Computed values

compound & space group & case & method & bulk modulus B$_{0}$ [GPa] & lab value \\
\hline
Ga3As2Sb & I-4m2 & - & DFT-PBEsol & 61 & - \\
YScAlN3 & P3m1 & - & PET-OMat-S (machine-learned potential) & 186 & - \\
fcc Al & - & - & DFT-PBEsol & 84 & bulk modulus 72.2 GPa (300 K) \\
rock-salt MgTe & - & relaxed from P3221 & r2SCAN+D3(BJ)-ATM & 52 & - \\